Calculated properties

We ran r2SCAN+rVV10 on SbHF$_{6}$ (C2/m) and found that its mean Bader basin volume (Sb) is 8.3 Å³, its mean Bader basin volume (H) is 0.9 Å³ and its mean Bader basin volume (F) is 15.4 Å³. We ran r2SCAN+rVV10 on InY$_{3}$Te$_{2}$ (Immm) and found that its interband ε2 (0.5 eV) is 25, its interband ε2 (0.75 eV) is 25, its interband ε2 (1 eV) is 21, its interband ε2 (1.25 eV) is 17, its interband ε2 (1.5 eV) is 14 and its interband ε2 (2 eV) is 10. We ran r2SCAN+U shifted to the HSE06 gap on Ti$_{2}$O$_{3}$F (Pnnm) and found that its refractive index at long wavelengths is 2.88, its electronic permittivity is 8.27, its refractive index at 589 nm is 3.21, its birefringence at long wavelengths is 0.373, its birefringence at 589 nm is 0.757 and its onset of direct absorption at 1 per μm is 1.50 eV. We ran r2SCAN shifted to the HSE06 gap on SrSiF$_{6}$ (Fm$\bar{3}$m) and found that its onset of direct absorption at 10 per μm is 10.64 eV, its direct absorption at 589 nm is 0.00 per μm and its efficiency of an ideal solar cell 0.5 μm thick by direct absorption is 0.0 %. When NbFr$_{2}$IBr$_{5}$ (I4mm) is calculated with r2SCAN+rVV10, the energy above hull is 5 meV/atom, the density is 5.35 g/cm³ and the formation energy with spin-orbit coupling is -1.488 eV/atom. When ZnAl2 (Pnma) is calculated with r²SCAN, the electrons per atom (filled shells, Zn 3d) is 9.9, the band centre from the Fermi level (filled shells, Zn 3d) is -7.96 eV, the electrons per atom (filled shells, Al 3p) is 2.4 and the band centre from the Fermi level (filled shells, Al 3p) is -4.53 eV. When Li4RhSbO6 (C2) is calculated with r²SCAN, the hole mass (along b) is 4.5 m_e, the hole mass (at 2° from [101]) is 5.7 m_e and the hole mass (at 3° from [10−1]) is 7.4 m_e. When Zr4AlSi (P4/mcc) is calculated with r²SCAN, the mean interband ε2 from 800 to 2500 nm is 33.